With MACE-MPA-0 (machine-learned potential), we obtain for the (110) surface of SrCuMnSe3 (Cmcm) (7.5 Å film) a surface energy of 0.38 J/m². Calculations on W_In (site 2 of 2) in γ-InSe (substituted fraction x = 1/14) with rVV10 yield a lattice constant a of 4.124 Å, a lattice constant c of 24.91 Å, a mean distance from the doped site to its 4 nearest neighbours of 2.535 Å and a change in volume per atom of -0.613 %. Calculations on MnCoGe (P6̄2m, no. 189) with MACE-MPA-0 (machine-learned potential) (remark: without LO-TO splitting) yield a highest zone-center phonon of 297 cm⁻¹. Calculations on As substituting for Sb (next to 3 Hf and 2 Mo) in HfMoSb4 (Cm) (1 in 32) with PET-MAD-S 1.6 (machine-learned potential) yield a substitution energy of -0.33 eV. Calculations on As_Al in Heusler TaCo₂Al (substituted fraction x = 1/8) with DFT (r2SCAN) yield a lattice constant a of 5.927 Å, a mean distance from the doped site to its 8 nearest neighbours of 2.560 Å and a change in volume per atom of 0.293 %. With DFT-PBEsol, we obtain for Cd₂TaNbO₇ (Cm, no. 8) an electron effective mass of 0.71 electron masses. With DFT (r2SCAN), we obtain for Sc₂PSe (R3̄m, no. 166) a density of states within about 0.4 eV of the Fermi level of 0.384 states/eV per atom. Calculations on Ta₂AuAl (P4mm, no. 99) with MACE-MPA-0 (machine-learned potential) yield an elastic constant C11 of 263.1 GPa, an elastic constant C12 of 132.0 GPa, an elastic constant C13 of 156.6 GPa, an elastic constant C33 of 246.6 GPa and an elastic constant C44 of 41.38 GPa. With DFT (r2SCAN), we obtain for Pb₃Zn₂S₂Te₃ (Cm, no. 8) a formation energy of -0.50 eV per atom. Calculations on a nanosheet of AsS₂ (C2, no. 5) (1 ML) with HISS yield an ionization energy of 6.68 eV. With r²SCAN+SOC, we obtain for the CeRuSi₃(100) surface (I4mm, no. 107) (4.1 Å thick) a work function of 4.28 eV. Calculations on a neutral Bi-on-Mg antisite in Mg2BiO4 (I41/amd) (28-atom cell) with HISS yield a density of states within about 0.4 eV of the Fermi level of 0.179 states/eV per atom. With DFT (r2SCAN), we obtain for the MgY₂Cu₂(100) surface (P4/mbm, no. 127) (11.4 Å thick) (remark: doubtful) a density of states within about 0.2 eV of the Fermi level of 0.787 states/eV per atom. Calculations on S_Te (site 1 of 3) in a sheet of WMoSeTe₃ (substituted fraction x = 1/18) with revTPSS (remark: doubtful: it includes the strain energy of another functional's geometry) yield a substitution energy of -1.01 eV. With hybrid DFT (HSE06), we obtain for the (100) surface of Co2PtPd (P4/nmm) (4.0 Å film) a density of states within about 0.2 eV of the Fermi level of 0.253 states/eV per atom, a spin polarisation near the Fermi level of -4.74 % and a largest spin moment on one atom of 2.450 μB. With DFT (r2SCAN), we obtain for C substituting for As (site 3 of 5) in In4Ga4P3As5 (Pm) (1 in 10) (remark: doubtful) a substitution energy of 2.83 eV.